Calculations on OH on TiN(111) capped by 1 ML F in the N lattice sites of the next layer (coverage 1.08 per nm², intact) with vdW-DF2 (remark: an idealized termination; at best metastable, as a reacted form is lower in r2SCAN+rVV10; a bond of the surface opens) yield a d_min(O_ads-Ti_surf) of 2.15 Å. Calculations on SiH₃OCH(CH₃)₂ adsorbed on the Si/Ti-terminated Ti₅Si₃(0001) surface with rev-vdW-DF2 (remark: the program warned about an electronic state) yield a d_min(O–Ti), adsorbate O to surface Ti of 2.08 Å, a d_min(Si–Ti), adsorbate Si to surface Ti of 2.57 Å, a d_min(H–Ti), adsorbate H to surface Ti of 1.84 Å, a carbon–carbon bond length in the adsorbate of 1.52 Å, a C–O bond distance in the adsorbate of 1.47 Å and an O–Si bond distance in the adsorbate of 1.75 Å.